First-principles data

When Al(111) covered by BaF2(111) is calculated with r²SCAN+rVV10 (remark: this method missed its lab check), the out-of-plane static εr of the film is 7.43.
We ran r²SCAN+rVV10 on ZrN(100) covered by SiO2(001) [P41212] (remark: this method missed its lab check) and found that its out-of-plane static εr of the film is 3.87.